| Crystal | Symmetry | System | Method | Remark | ω$_{max}$(Γ) [1/cm] | experimental value |
|---|---|---|---|---|---|---|
| CsRbCl$_{2}$ | P$\bar{3}$m1, no. 164 | - | MACE-MPA-0 (machine-learned potential) | without LO-TO splitting | 142 | - |
| W4AlC3 | P63/mmc | - | PET-OMAD-S (machine-learned potential) | without LO-TO splitting | 701 | - |
| Sb$_{2}$TiFeO$_{6}$ | Pmm2, no. 25 | - | SevenNet-l3i5 (machine-learned potential) | not the ground state; without LO-TO splitting | 873 | - |
| InBNP | P3m1 | at 4 GPa | PBE+D3 | without LO-TO splitting | 941 | - |
| WMo | R$\bar{3}$m, no. 166 | external pressure of 9 GPa | DFT (PBEsol) | without LO-TO splitting | 247 | - |
| InGaPAs | P3m1, no. 156 | - | PET-OMAD-S (machine-learned potential) | without LO-TO splitting | 331 | - |
| Mg$_{3}$Cd | Pm$\bar{3}$m, no. 221 | - | DFT (PBEsol) | without LO-TO splitting | 253 | - |
| LiAgGa2 | Fm-3m | - | DFT (PBE) | without LO-TO splitting | 278 | - |
| hcp Al | P63/mmc | -1.6% biaxial strain in the (0001) plane | MEAM (force field) | without LO-TO splitting | 291 | - |
| MgZn3O4 | I-42m | - | PET-OMat-S+D3(BJ) (machine-learned potential) | without LO-TO splitting | 539 | - |
| rock salt zirconium carbide | - | - | DFT (PBEsol) | without LO-TO splitting | 440 | zone-centre TO phonon 13 THz, or 434 cm⁻¹ (zone-centre optical mode, TO and LO not distinguished) |
| Sr2NbPbO6 | P4/mmm | - | DFT (PBE) | without LO-TO splitting | 699 | - |
| Ga$_{2}$SeS | - | 2D form, both in-plane lattice constants changed by +4% | DFT (PBE) | without LO-TO splitting | 305 | - |
| LaScSn | I4/mmm | - | DFT (PBEsol) | without LO-TO splitting | 214 | - |
| β′-AgZn | Pm$\bar{3}$m, no. 221 | - | r2SCAN meta-GGA | without LO-TO splitting | 157 | - |
| GeSnO$_{4}$ | Cmmm, no. 65 | - | DFT (PBEsol) | without LO-TO splitting | 773 | - |